Computed values

Calculations on the gas-phase EI fragmentation pathway CH₂Cl₂ + e⁻ → CHCl₂ + H⁺ + 2e⁻ with CCSD(T)//ωB97X-D3(BJ) yield a thermochemical threshold energy at 0 K of 17.67 eV.
Calculations on the reaction CH3O* → CH3* + O* on Co(0001) with harmonic transition-state theory on optB88-vdW//rev-vdW-DF2 (remark: the same calculation in rev-vdW-DF2 missed its lab check on barriers) yield a log10 of the forward rate constant in s⁻¹ (200 °C) of -0.7, a log10 of the forward rate constant in s⁻¹ (300 °C) of 1.8, a log10 of the forward rate constant in s⁻¹ (400 °C) of 3.5 and a log10 of the backward rate constant in s⁻¹ (300 °C, per site at unit coverages) of -2.3.
Calculations on a free-standing (11-20) film of 10 cation layers cut from wurtzite (P63mc) ZnO (with 3 H2O taken up on each face per 29 Å² cell) with PBEsol on r2SCAN+rVV10 geometries (remark: not checked against measurements; some molecules are loosely bound and turn easily; sensitive to the arrangement of H) yield a magnitude of the difference between its faces' vacuum levels of 0.01 eV.
Calculations on the reaction Mo(NH3)Br2* → Mo(HBr)(NH2)Br* on Mo/N-terminated β-Mo2N(001) with rev-vdW-DF2 (remark: this method puts whole depositions too far uphill) yield a reaction energy (each species adsorbed separately) of 1.40 eV.
Calculations on the reaction O-H* + butanal → O-(butanal·H)* on W native oxide, modeled as a-WO₃ with 4.1 OH/nm² (1.46 nm² of surface per supercell) with rev-vdW-DF2//r2SCAN+rVV10 (remark: r2SCAN+rVV10 missed its lab check on barriers; one patch of a glass that a learned potential made) yield an activation barrier (from the adsorbed state) of 0.52 eV and a transition-state energy (relative to the separated reactants) of -0.48 eV.
With HSE06, we obtain for the complex formed by a hydrogen interstitial defect and a gallium vacancy (Hᵢ–V_Ga) in wurtzite gallium mononitride (charge -1, spin 1/2, about C1 symmetry, nucleus: Ga with 4 N at 1.93 to 1.96 Å, 1.93 Å from the atom with the most spin) (remark: the isotropic part lacks core polarization) a principal ⁶⁹Ga hyperfine value (smallest in size) of -98.0 MHz, a principal ⁶⁹Ga hyperfine value (middle in size) of -101 MHz and a principal ⁶⁹Ga hyperfine value (largest in size) of -101 MHz.
With HSE06 on r2SCAN geometries, we obtain for an O atom (neighbours Zn at 1.95 Å (which has 4 O), Zn at 2.04 Å (4 O), In at 2.13 Å (5 O), In at 2.38 Å (6 O); 2.61 Å from the defect) at interstitial H (charge 0; as H on metal; nearest metals Zn at 1.7 Å, In at 1.9 Å, Ga at 2.8 Å, Zn at 2.8 Å and In at 2.9 Å) in a-InGaZnO₄ (remark: a learned potential made the glass; the structure isn't a minimum in HSE06; this form is never the stable one in HSE06) an isotropic ¹⁷O hyperfine coupling of -10.9 MHz, a principal ¹⁷O hyperfine value (smallest in size) of 1.3 MHz, a principal ¹⁷O hyperfine value (middle in size) of 1.4 MHz and a principal ¹⁷O hyperfine value (largest in size) of -35.4 MHz.
With transition-state theory on ωB97M-V//r2SCAN+rVV10, we obtain for H2O adsorbed on a full inhibitor layer of HCOOH (bound by HCOOH + OH* → CHO2* + H2O; 4.1 per nm²) on OH-terminated amorphous SiO₂ (4.1 OH nm⁻²) (1.45 nm² of surface per supercell) (remark: r2SCAN+rVV10 missed its lab check on layers' densities and losses; one patch of a glass that a learned potential made; the reference surface relaxed to a lower form; the slab has a lower form) a Arrhenius activation energy of molecular desorption (250 °C) of 0.42 eV, a log10 of the rate constant of molecular desorption in s⁻¹ (150 °C) of 9.8, a log10 of the rate constant of molecular desorption in s⁻¹ (250 °C) of 10.8, a log10 of the rate constant of molecular desorption in s⁻¹ (350 °C) of 11.5 and a log10 of the rate constant of molecular desorption in s⁻¹ (450 °C) of 11.9.
With ωB97M-V/SMD//B3LYP-D4, we obtain for Si-N bond breaking by F⁻ (aqueous, SiO_xN_y cluster model Si(OSiH₃)₂(NH₂)-NHSiH₃) (plus 3 explicit H2O, etchant conc. 1 M, proceeding associatively) (remark: this method missed its lab check) an electronic energy of the product complex relative to the separated reactants of -78.7 kJ/mol.
With r2SCAN ΔSCF, we obtain for the complex formed by a hydrogen interstitial defect and a bismuth substitutional (Hᵢ–Bi_Si) in diamond cubic elemental silicon (Fd3̄m) (charge 0, atom: Si with 1 H at 1.54 Å, 3 Si at 2.33 Å and 1 Bi at 2.90 Å, 1.5 Å from the defect) (remark: such values missed their lab check; one k-point can split like atoms by about 0.3 eV; the frozen core may make Si's shifts 10 to 20% too large; it gave Si-H's shift the wrong sign) a core-level Si 2p binding-energy shift (relative to the perfect crystal) of -0.12 eV.
Calculations on a single Rh adatom on bare NiAl(110) with r2SCAN+rVV10 (remark: this method missed its lab check on barriers) yield a hopping diffusion barrier in the easiest direction of 0.486 eV.
Calculations on the reaction Hf(N(CH3)2)3(NH2)* → Hf(N(CH3)2)2(NH2)* + N(CH3)2* on Hf/N-terminated HfN(100) with harmonic transition-state theory on optB88-vdW//rev-vdW-DF2 (remark: the same calculation in rev-vdW-DF2 missed its lab check on barriers; the program warned about an electronic state) yield a log10 of the backward rate constant in s⁻¹ (300 °C, per site at unit coverages) of 6.8.